ZrN (zirconium nitride) (P6_3/mmc), biaxial ε∥ = +1.5%, (0001) plane; GGA-PBE; calculated bandgap energy: 0.0 eV; vs experiment: unstrained ZrN (NaCl type, Fm-3m): band gap = 0 eV (a metal, no gap)
Zr2HfN3 (P-6m2); WC; electronic density of states near the Fermi level (within about 0.4 eV): 0.256 states/eV per atom